Computed values

| Compound | Symmetry | Case | Theory | Remark | Result |
|---|---|---|---|---|---|
| NiAl (CsCl structure) Σ3 (112)[1-10] STGB containing Si substituted for Ni | - | 2.49 solute atoms per nm² | LAK + Landauer transport | the same calculation in r2SCAN missed its lab check on pure metals' clean boundaries; the solute changed the boundary's structure; may not be converged | specific resistance added to the clean boundary's 0.243 fΩ m²; specific resistance 0.549 fΩ m²; mean electron reflection probability 36.5 %; Landauer conductance per area 0.6637 ×10¹⁵ S/m² |
| N occupying the oxygen site in a-Ga2O3 | - | - | HISS | a learned potential made the glass; not checked against measurements, and a related check on crystals missed; a single hole may be bound too weakly | standard deviation over sites of the effective correlation energy U 0.63 eV |
| amorphous mixed oxide of indium, gallium and zinc in the atomic proportions 4:1:1 | - | O atom (bonded to 3 In and 1 Zn; 3.44 Å from the defect) at an O vacancy (charge 0; the missing O was bonded to 3 In; nearest metals In at 1.5 Å, In at 1.9 Å, In at 2.9 Å, In at 3.5 Å and In at 3.7 Å) | r²SCAN | such values missed their lab check; a learned potential made the glass; the structure isn't a minimum in HSE06 | quadrupole coupling C_Q of ¹⁷O 1.74 MHz; field-gradient asymmetry η 0.33 |
| AlH2(MeCp) adsorbed on Al/Sc-terminated Al3Sc(111) | - | - | RPBE//rev-vdW-DF2 | the same calculation in rev-vdW-DF2 missed its lab check on binding energies; some starts fell apart, so it may be short-lived | harmonic free energy of adsorption at 10 Pa (200 °C) 0.44 eV; harmonic free energy of adsorption at 10 Pa (300 °C) 0.72 eV; harmonic free energy of adsorption at 10 Pa (400 °C) 0.99 eV |
| ZB indium phosphide | - | Li substituting for In (Li_In) | DD-RSH-CAM | may be too deep | transition level above valence band (-1/-2) 0.44 eV; transition level below conduction band (-1/-2) 1.01 eV |
| an adlayer of NH2 on Al/Rh-terminated RhAl(110) | - | 1.01 nm² cell | r2SCAN+rVV10//rev-vdW-DF2 | not checked against measurements | mean formation energy per adsorbate (1.0 per nm², against NH3(g) and H2(g)) -0.58 eV; mean formation energy per adsorbate (4.0 per nm², against NH3(g) and H2(g)) -0.57 eV; mean formation energy per adsorbate (5.9 per nm², against NH3(g) and H2(g)) -0.54 eV; mean formation energy per adsorbate (7.9 per nm², against NH3(g) and H2(g)) -0.51 eV; mean formation energy per adsorbate (8.9 per nm², against NH3(g) and H2(g)) -0.37 eV; mean formation energy per adsorbate (9.9 per nm², against NH3(g) and H2(g)) -0.25 eV |
| gallium interstitial in amorphous SiBCN with 8% hydrogen | - | charge 0, mean over cells' lowest sites | r²SCAN | this method missed its lab check; the glass is a bond-switching model; the guest binds to a flaw of the glass in some cells | distance from Ga to its nearest atom 1.94 Å |
| capacitor stack at 0 V (film: wurtzite GaN (0001), both electrodes: B-terminated ZrB2 (0001)) | - | 8 cation planes thick, AlB2-type ZrB2 strained to fit the film, abrupt single-domain model, planes counted from the interface that the polarization points away from | r2SCAN+rVV10 | not checked against measurements | out-of-plane polar cation-anion offset in cation plane 1 0.65 Å; out-of-plane polar cation-anion offset in cation plane 2 0.66 Å; out-of-plane polar cation-anion offset in cation plane 3 0.65 Å; out-of-plane polar cation-anion offset in cation plane 4 0.65 Å; out-of-plane polar cation-anion offset in cation plane 5 0.65 Å; out-of-plane polar cation-anion offset in cation plane 6 0.65 Å |
| copper (Cu) | Fm-3m | unsupported (100) film with a thickness of 1.79 nm, made, 10 atomic layers | RPBE on rescaled r2SCAN geometries | this method missed its lab check on elements' work functions | work function 4.31 eV |
| 4H-SiC | P63mc | Si on C's site next to a vacancy of C, 4H polytype, charge 0, on the C site with 4 Si at 1.89 Å and the C site with 4 Si at 1.88 to 1.90 Å | r²SCAN | such values missed their lab check | initial-state C 1s binding-energy shift from the perfect crystal (mean over 4 atoms 2.8 Å from the defect's centre) -0.08 eV; initial-state C 1s binding-energy shift from the perfect crystal (mean over 2 atoms 3.3 Å from the defect's centre) 0.46 eV; initial-state C 1s binding-energy shift from the perfect crystal (one atom 4.0 Å from the defect's centre) -0.03 eV; initial-state C 1s binding-energy shift from the perfect crystal (one atom 4.4 Å from the defect's centre) 0.45 eV |
| O on the N site at the 180° domain boundary on the (10-10) plane in wurtzite AlN | - | the zigzag inversion boundary IDB*, charge +1, one defect per 93 Å² of wall, wall moving held flat | PBEsol on r2SCAN+rVV10 geometries | not checked against measurements; uncorrected for its images' field, which can attract the wall | barrier for the wall to step through the defect (easier direction) 2.676 eV; barrier for the wall to step through the defect (harder direction) 2.877 eV; highest overall climb for the wall to pass the defect (easier direction) 3.002 eV; highest overall climb for the wall to pass the defect (harder direction) 3.027 eV |
| amorphous SiO2 surface with an OH density of 4.1 nm⁻² | - | bis(ethylcyclopentadienyl)ruthenium adsorbed on a full inhibitor layer of methanesulfonic acid (bound by MeSO3H + OH* → CH3SO3* + H2O; 3.4 per nm²), 1.45 nm² cell | ωB97M-V//r2SCAN+rVV10 | not checked against measurements; one patch of a glass that a learned potential made; the slab has a lower form | molecular adsorption energy (negative if bound) -0.87 eV |
| HfCl4 on the α-Al2O3(0001) facet, hydroxylated with 5.1 terminal and 5.1 bridging OH per nm² | - | coverage 0.73 per nm², intact | rev-vdW-DF2//r2SCAN+rVV10 | not checked against measurements; a bond of the surface opens | adsorption energy (negative if bound) -1.73 eV |
| reaction cyclo[C(CH2CH3)(SiCl3)CHCHCHCH]* → (EtCp)* + SiCl3* on Ni/Si-terminated NiSi(010) (axes b < a < c) | - | - | harmonic transition-state theory on optB88-vdW//rev-vdW-DF2 | the same calculation in rev-vdW-DF2 missed its lab check on barriers; the barrier may be too low, as DFT didn't follow the whole path | log10 of the forward rate constant in s⁻¹ (200 °C) -3.4; log10 of the forward rate constant in s⁻¹ (300 °C) -0.2; log10 of the forward rate constant in s⁻¹ (400 °C) 2.0; log10 of the backward rate constant in s⁻¹ (300 °C, per site at unit coverages) -7.7; log10 of the reaction probability per collision from the gas (300 °C) -2.1 |
| alpha-germanium | - | substitutional Se (Se_Ge), neutral | r2SCAN + T-matrix and Boltzmann transport | this method missed its lab check; rough, as its electronic state depends on the k-points; sensitive to a small gap between the defect's levels | lattice thermal conductivity at 300 K (1e17 defects/cm³) 60.3 W/(m K); lattice thermal conductivity at 300 K (1e18 defects/cm³) 59.7 W/(m K); lattice thermal conductivity at 300 K (1e19 defects/cm³) 54.5 W/(m K); lattice thermal conductivity at 300 K (1e20 defects/cm³) 35.5 W/(m K); lattice thermal conductivity at 300 K (1e21 defects/cm³) 13.5 W/(m K) |
| a-Si3N4 with 4.3 NH2/nm² and 4.3 NH/nm² | - | reaction Ru(tmm)(CO)3 → Ru(tmm)(CO)2* + CO (Ru(tmm)(CO)3 = tricarbonyl(trimethylenemethane)ruthenium) at a full inhibitor layer of acetic acid (bound by AcOH + NH2* → C2H3O2* + NH3; 4.3 per nm²), 1.16 nm² cell, gas at 10 Pa | transition-state theory on optB88-vdW//r2SCAN+rVV10 | not checked against measurements; a spectator ligand has slipped on or left its metal; from a constrained structure, not a true saddle; its edge-sharing tetrahedra may be unusually reactive; one patch of a glass that a learned potential made; the constraint may raise the top; the slab has a lower form; the true top may be higher; with estimated vibrations | log10 of the net rate per site in s⁻¹, ignoring competing reactions (150 °C) -19.0; log10 of the net rate per site in s⁻¹, ignoring competing reactions (250 °C) -15.4; log10 of the net rate per site in s⁻¹, ignoring competing reactions (350 °C) -13.0 |
| gaseous Sc(vinyl)Cl2 | - | - | PBE0-D3(BJ) | - | Sc-C distance (centre to ligand) 2.097 Å; Sc-Cl distance (centre to ligand) 2.295 Å; intrinsic atomic orbital charge on the central Sc 1.29 e; Bader charge on the central Sc 1.95 e |
| gas-phase dissociative ionization e⁻ + P(tBu) → P + tBu⁺ + 2 e⁻ | - | - | PBE0-D3(BJ)//ωB97X-D3(BJ) | not checked against measurements | thermochemical threshold energy at 0 K 9.14 eV |
| a shorted capacitor of tetragonal (P4mm) PbTiO3 (001) between Pt(001) electrodes | - | 17 cation planes thick, ending in TiO2, fcc Pt strained to fit the film, abrupt single-domain model, with Zr in place of all the outermost cations at its top interface, polarized toward the top interface, at the interface that the polarization points away from | r2SCAN+rVV10 | not checked against measurements | distance from the film's outermost cations to the electrode's first plane 2.39 Å; buckling of the electrode's first plane 0.00 Å; Bader charge of the nearer half of the electrode 1.85 e/nm²; mean Bader charge of the film's outermost O -1.08 e; greatest height of the film's O beyond its outermost cations 0.33 Å |
| S_Si in MoSi2(112) (tetragonal phase, Si termination, depth 0.5 Å) | - | - | r2SCAN+rVV10 on rescaled rev-vdW-DF2 geometries | the same calculation in rev-vdW-DF2 missed its lab check on pure metals; metastable, as a structure with a displaced host atom lies lower | substitution energy (S taken from gaseous H2S minus H2, Si returned to solid Si) -0.38 eV; segregation energy (from the like site 4.4 Å deep, negative if this site is favored) -1.45 eV |
| reaction Al(CH3)* → Al* + CH3* on Al-terminated γ-TiAl(110) | - | - | harmonic transition-state theory on r2SCAN+rVV10//rev-vdW-DF2 | the same calculation in rev-vdW-DF2 missed its lab check on barriers; the energy of spin polarization is rev-vdW-DF2's; the slab's lower magnetic state isn't used | log10 of the forward rate constant in s⁻¹ (200 °C) -2.5; log10 of the forward rate constant in s⁻¹ (300 °C) 0.0; log10 of the forward rate constant in s⁻¹ (400 °C) 1.9; log10 of the backward rate constant in s⁻¹ (300 °C, per site at unit coverages) 11.0 |
| clean W(110) | - | reaction [C2H5O]* + Mo(CO)6 → [C2H5O]Mo(CO)5* + CO at a full inhibitor layer of ethanol (bound by EtOH → C2H5O* + ½ H2; 6.7 per nm²), 1.48 nm² cell, gas at 10 Pa | transition-state theory on optB88-vdW//r2SCAN+rVV10 | not checked against measurements; from a constrained structure, not a true saddle; with estimated vibrations | log10 of the rate constant of the reaction from the adsorbed state in s⁻¹ (250 °C) -37.0 |
| amorphous Al2O3 on the (-201) surface of β-Ga2O3 | - | model's 3 Ga atoms bonded to five O in the β-Ga2O3 in a stack | PBEsol on HSE06 geometries | atoms' shifts narrowly missed their lab check; one small model of the interface; the glass has partly ordered | mean initial-state Ga 2p binding-energy shift (relative to the mean line inside the β-Ga2O3) 0.01 eV; lowest initial-state Ga 2p binding-energy shift (relative to the mean line inside the β-Ga2O3) -0.10 eV; highest initial-state Ga 2p binding-energy shift (relative to the mean line inside the β-Ga2O3) 0.19 eV |
| In4AsP3 | P-43m | W interstitial (W_i), an ordered alloy | r2SCAN+rVV10 with HSE06 band edges | a lower state may be missing; spin-orbit coupling matters here, and is left out; less sure for a partly filled d or f shell | transition level above valence band (+2/+1) 0.75 eV; transition level below conduction band (+2/+1) 0.40 eV; transition level above valence band (+1/0) 1.03 eV; transition level below conduction band (+1/0) 0.11 eV |
| ZrO2 (polar orthorhombic Pca2₁) doped with In on 6.25% of the cation sublattice and charge-balanced by vacancies on 1.56% of O sites | - | stress-free, one quasi-random Zr30In2O63 cell, uniform polarization reversal with oxygen crossing the cation planes, through Pbcm | LDA | not checked against measurements | switching barrier 147.2 meV per formula unit; energy of the reversed state relative to the start, with the dopants left in place 12.0 meV per formula unit; spontaneous polarization (half the charge switched along c) 67.2 μC/cm² |
| asymmetric 52.2° grain boundary (3 -4 0)/(2 -11 10) (Σ75) in CsCl-type IrAl | - | - | RPBE | not checked against measurements | grain boundary energy 1.34 J/m² |
| wurtzite AlN with Sc on 33.3% of the cation sites | - | (0001) film at +1% biaxial strain, one quasi-random Al32Sc16N48 cell | r2SCAN+rVV10 | - | mean Bader charge of Al 2.49 e; mean Bader charge of Sc 1.89 e; mean Bader charge of N -2.29 e |
| monoclinic zirconia | - | Al substituting for Zr (Al_Zr), charge +1, spin 1, about C1 symmetry, nucleus: O with 1 Al at 1.98 Å and 3 Zr at 2.20 to 2.64 Å, 3.05 Å from the atom with the most spin | r2SCAN on HSE06 geometries | a lower, rearranged state exists; in a test radical the isotropic part was over 25% off the all-electron value | isotropic ¹⁷O hyperfine coupling a -9.02 MHz; axial ¹⁷O hyperfine coupling b (A∥ = a + 2b) -7.84 MHz |
| CoSi2(111) without adsorbates, its outer trilayer consisting of one Co plane between two Si planes | - | Pt atom (bonded to 8 C) of intact adsorbed Pt(MeCp)Me3, coverage 0.91 per nm² | r2SCAN ΔSCF on r2SCAN+rVV10 geometries | its lab check passed, but had no case like this; its calibration, in a metal, may not carry over; a charge-transfer final state, so the main line may lie higher; less sure for a transition metal in a compound | core-level Pt 4f7/2 binding energy (from the Fermi level, calibrated to one measured line) 73.59 eV |
| monolayer In2S3 in the α-In2Se3 structure | - | at -4% biaxial strain, relaxed from a polar start, fourfold metal below and sixfold above | HSE06 on r2SCAN+rVV10 geometries | not checked against measurements; another form is lower than the polar one | out-of-plane 2D polarization (positive upward) -15.49 pC/m; electrostatic potential step (vacuum above minus below) -1.749 V |
| amorphous mixed oxide of indium, gallium and zinc in the atomic proportions 5:1:6 | - | O atom (bonded to 2 In and 2 Zn; 2.97 Å from the defect) at interstitial H (charge -1; as H on metal; nearest metals In at 1.9 Å, In at 1.9 Å, In at 2.8 Å, Zn at 3.0 Å and Zn at 3.2 Å) | r²SCAN | not checked against measurements; a learned potential made the glass; usually not the lowest form at this charge; without the cell's charged background, about 0.2 eV higher per unit of positive charge; with the core hole its sign may differ | initial-state O 1s binding-energy shift (relative to its element's mean in the defect-free film) 0.04 eV; initial-state O 1s binding-energy shift (relative to the same atom without the defect) -0.27 eV |
| IGZO (InGaZnO4) | P2/m | Ga–vacancy complex (Ga_Zn–V_In), Ga and Zn ordered in rows, charge -1, spin 1/2, on the In site with 6 O at a mean 2.19 Å, about Cs symmetry, nucleus: Ga with 5 O at 1.87 to 2.17 Å, 3.7 Å from the atom with the most spin, mean of 2 alike | DD-PBE0 on HSE06 geometries | - | quadrupole coupling eQVzz/h of ⁶⁹Ga 9.76 MHz; net spin on the atom (in its Voronoi cell) -0.001 electrons |